Calculated properties

Formula	Symmetry	Case	Functional	Remark	Result
NbSSe	-	substitutional Br on the Se site (Br_Se) in a sheet, 14.3% Br	GGA-PBE	doubtful	work function 5.90 eV
orthorhombic BaCl2	Pnma	(010) surface, 4.7 Å film	GGA-PBEsol	-	surface energy σ 0.19 J/m2
rhombohedral Ba2N	R-3m, #166	(11-20) surface plane, 3.9 Å film	GGA-PBEsol	-	near-Fermi-level density of states (DOS, window half-width ≈ 0.2 eV) 0.466 states/eV per atom
tetragonal HfWFe2	P4/mmm, #123	-	GGA-PBEsol	-	mean atomic volume 14.0 Å3/atom